## a-Si3N4 surface model with 4.3 NH2 sites and 4.3 NH sites per nm², etch step (*N)3Si(OH) + H2O(g) + H2O(g) → (*N)2Si(OH)2 + *NH + H2O(g) (H2O breaking the Si-N back bond, with a second H2O as the proton's relay), cleavage of the 1.78 Å bond of the Si initially coordinated by O at 1.65 Å and N at 1.73, 1.78 and 1.79 Å, cell area 1.16 nm²
r2SCAN+rVV10 results
remark: its edge-sharing tetrahedra may be unusually reactive; one patch of a glass that a learned potential made; one site of one small amorphous model; the surface is metastable, as it has a lower form
zero-point correction to the reaction energy (from the separated reactants to the separated products): 0.16 eV

## Ge(111) with one H on each top Ge atom, etch step (*Ge)GeH3 + H(g) → *Ge• + GeH4(g) (H• breaking the last Ge-Ge back bond), A = 1.25 nm² per surface cell
r2SCAN+rVV10 results
zero-point correction to the reaction energy (from the separated reactants to the separated products): 0.17 eV